Computed values

Task: estimate the r2SCAN+rVV10 result for chromium replacing tin (Cr_Sn) (site 2 of 2) in trigonal Hf₃Sn₂S₅Se₅ (space group #156) (site fraction 1/6).
Answer: ΔE_sub -0.3 eV

Task: estimate the DFT-HSE06 result for a neutral scandium-on-yttrium antisite defect (Sc_Y) in YSAG (yttrium scandium aluminum garnet) (80-atom supercell, referenced to the pure elements).
Answer: energy of formation 1.0 eV

Q: What does r2SCAN+rVV10 give for Mo substituting for Al in MgAl2O4 spinel (space group Fd-3m) (1 in 16) (remark: doubtful)?
A: The computed widest band gap in the vicinity of the Fermi level is 2.731 eV.

Task: estimate the DFT-r2SCAN result for bismuth replacing tellurium (Bi_Te) in rhombohedral RbScTe₂ (space group #166) (site fraction 1/14).
Answer: computed widest band gap in the vicinity of the Fermi level 0.914 eV and computed E_gap (HOMO-LUMO) 0.000 eV

Task: estimate the r2SCAN+D3(BJ)-ATM result for indium replacing zinc (In_Zn) in tetragonal Mg₂HgZnTe₄ (space group #115) (site fraction 1/4) (remark: doubtful).
Answer: ΔE_sub 0.8 eV

Q: What does DFT-r2SCAN give for a neutral missing barium atom (V_Ba) (next to 2 Al and 10 Ga) in orthorhombic Ba₂Ga₃Al (space group #69) (24-atom supercell, referenced to the pure elements)?
A: The energy of formation is 3.3 eV.

Q: What does DFT-PBEsol give for a neutral lithium interstitial (Liᵢ) in monoclinic Ge₅Si₇ (space group #3) (48-atom cell, Ge-rich growth conditions)?
A: The energy of formation is 0.0 eV.

Q: What does MACE-MPA-0 (machine-learned potential) give for platinum replacing palladium (Pt_Pd) in cubic Ti₆PdAu (space group #200) (site fraction 1/4)?
A: The ΔE_sub is -1.2 eV.